{"formula": "gas-phase dissociative electron attachment e⁻ + VEt4 → VEt3⁻ (rearranged) + C2H5", "xc": "B2GP-PLYP-D3(BJ)//ωB97X-D3(BJ)", "remark": "not checked against measurements", "0 K thermochemical threshold energy [eV]": 1.39}
{"formula": "gas-phase dissociative ionization e⁻ + Ti(SiH3)(NMe2)3 → Ti(NMe2)3⁺ + SiH3 + 2 e⁻", "xc": "PBE0-D3(BJ)//ωB97X-D3(BJ)", "remark": "not checked against measurements", "0 K thermochemical threshold energy [eV]": 8.02}
{"formula": "gas-phase ion-pair formation e⁻ + PMe2Ph → PMePh⁺ + CH3⁻ + e⁻", "xc": "CCSD(T)//ωB97X-D3(BJ)", "remark": "not checked against measurements", "0 K thermochemical threshold energy [eV]": 10.13}
{"formula": "gas-phase ion-pair formation e⁻ + Hdmamp → dmamp⁺ (rearranged) + H⁻ + e⁻", "case": "parent molecule: 1-dimethylamino-2-methyl-2-propanol, dmamp: 1-dimethylamino-2-methyl-2-propoxyl radical", "xc": "CCSD(T)//ωB97X-D3(BJ)", "remark": "not checked against measurements", "0 K thermochemical threshold energy [eV]": 8.39}
{"formula": "gas-phase dissociative electron attachment e⁻ + Te(NH2)(NEt2) → Te(NH2) + NEt2⁻", "xc": "ωB97M-V//ωB97X-D3(BJ)", "remark": "not checked against measurements", "0 K thermochemical threshold energy [eV]": 1.12}
{"formula": "gas-phase ion-pair formation e⁻ + MoCl5(hmds) → MoCl5⁻ + hmds⁺ (rearranged) + e⁻", "case": "hmds: bis(trimethylsilyl)amido", "xc": "r2SCAN-D4//ωB97X-D3(BJ)", "remark": "not checked against measurements", "0 K thermochemical threshold energy [eV]": 3.30}
{"formula": "the gas-phase dissociative ionization e⁻ + SnMe2(tBu) → SnMe2⁺ + tBu + 2 e⁻", "xc": "CCSD(T)//ωB97X-D3(BJ)", "remark": "not checked against measurements", "0 K thermochemical threshold energy [eV]": 9.13}
{"formula": "gas-phase dissociative electron attachment e⁻ + Rh(allyl)(CO)2 → Rh(allyl)(CO)⁻ + CO", "xc": "CCSD(T)//ωB97X-D3(BJ)", "remark": "not checked against measurements", "0 K thermochemical threshold energy [eV]": 0.96}
{"formula": "the gas-phase dissociative electron attachment e⁻ + Sn(hmds)(OH) → Sn(OH) + hmds⁻", "case": "hmds: bis(trimethylsilyl)amido", "xc": "ωB97M-V//ωB97X-D3(BJ)", "remark": "not checked against measurements", "0 K thermochemical threshold energy [eV]": 0.92}
{"formula": "gas-phase dissociative electron attachment e⁻ + SbMe2Ph → SbMePh⁻ + CH3", "xc": "ωB97M-V//ωB97X-D3(BJ)", "remark": "not checked against measurements", "0 K thermochemical threshold energy [eV]": 1.26}
{"formula": "gas-phase dissociative electron attachment e⁻ + CrCpF → CrCp⁻ + F", "xc": "ωB97M-V//ωB97X-D3(BJ)", "remark": "not checked against measurements", "0 K thermochemical threshold energy [eV]": 4.88}
{"formula": "the gas-phase dissociative ionization e⁻ + BPhCl2 → BCl2 + Ph⁺ + 2 e⁻", "xc": "CCSD(T)//ωB97X-D3(BJ)", "remark": "not checked against measurements", "0 K thermochemical threshold energy [eV]": 13.36}
{"formula": "the gas-phase ion-pair formation e⁻ + Mg(OH)(acac) → Mg(OH)⁺ + acac⁻ + e⁻", "case": "acac: acetylacetonato", "xc": "CCSD(T)//ωB97X-D3(BJ)", "remark": "not checked against measurements", "0 K thermochemical threshold energy [eV]": 9.85}
{"formula": "gas-phase dissociative ionization e⁻ + WCl5(NEt2) → WCl4(NEt2) + Cl⁺ + 2 e⁻", "xc": "PBE0-D3(BJ)//ωB97X-D3(BJ)", "remark": "not checked against measurements", "0 K thermochemical threshold energy [eV]": 15.18}
{"formula": "gas-phase dissociative electron attachment e⁻ + TaO(OH)(OtBu)2 → TaO(OtBu)2 + OH⁻", "xc": "B2GP-PLYP-D3(BJ)//ωB97X-D3(BJ)", "remark": "not checked against measurements", "0 K thermochemical threshold energy [eV]": 3.80}
{"formula": "gas-phase dissociative ionization e⁻ + Zr(OMe)3(OSiMe3) → Zr(OMe)3⁺ + OSiMe3 + 2 e⁻", "xc": "B2GP-PLYP-D3(BJ)//ωB97X-D3(BJ)", "remark": "not checked against measurements", "0 K thermochemical threshold energy [eV]": 11.64}
{"formula": "gas-phase ion-pair formation e⁻ + Si(NMe2)(OH) → Si(OH)⁻ + NMe2⁺ (rearranged) + e⁻", "xc": "PBE0-D3(BJ)//ωB97X-D3(BJ)", "remark": "not checked against measurements", "0 K thermochemical threshold energy [eV]": 9.24}
{"formula": "gas-phase dissociative electron attachment e⁻ + Zr(GeH3)(NMe2)3 → Zr(NMe2)3 + GeH3⁻", "xc": "ωB97M-V//ωB97X-D3(BJ)", "remark": "not checked against measurements", "0 K thermochemical threshold energy [eV]": 1.29}
{"formula": "the gas-phase dissociative ionization e⁻ + Zr(NMe2)2 → Zr(NMe2) + NMe2⁺ (rearranged) + 2 e⁻", "xc": "PBE0-D3(BJ)//ωB97X-D3(BJ)", "remark": "not checked against measurements; a ground state's spin is unsure", "0 K thermochemical threshold energy [eV]": 9.75}
{"formula": "gas-phase dissociative ionization e⁻ + LaCl3(PMe3) → LaCl2(PMe3)⁺ + Cl + 2 e⁻", "xc": "r2SCAN-D4//ωB97X-D3(BJ)", "remark": "not checked against measurements", "0 K thermochemical threshold energy [eV]": 10.48}
{"formula": "gas-phase dissociative electron attachment e⁻ + Y(SMe)3 → Y(SMe)2⁻ (rearranged) + SMe", "xc": "CCSD(T)//ωB97X-D3(BJ)", "remark": "not checked against measurements", "0 K thermochemical threshold energy [eV]": 2.60}
{"formula": "gas-phase dissociative ionization e⁻ + MnCp(CO)2(N2) → MnCp(CO)(N2)⁺ + CO + 2 e⁻", "xc": "B2GP-PLYP-D3(BJ)//ωB97X-D3(BJ)", "remark": "this method's mean absolute error is over its lab check's limit; a ground state's spin is unsure", "0 K thermochemical threshold energy [eV]": 9.14}
{"formula": "the gas-phase ion-pair formation e⁻ + ZnEt2(NH3) → ZnEt(NH3)⁺ + C2H5⁻ + e⁻", "xc": "CCSD(T)//ωB97X-D3(BJ)", "remark": "not checked against measurements", "0 K thermochemical threshold energy [eV]": 8.10}
{"formula": "the gas-phase dissociative electron attachment e⁻ + Rh(iPr-amd)(C2H4) → Rh(C2H4) + iPr-amd⁻", "case": "iPr-amd: N,N'-diisopropylacetamidinato", "xc": "B2GP-PLYP-D3(BJ)//ωB97X-D3(BJ)", "remark": "not checked against measurements", "0 K thermochemical threshold energy [eV]": 1.47}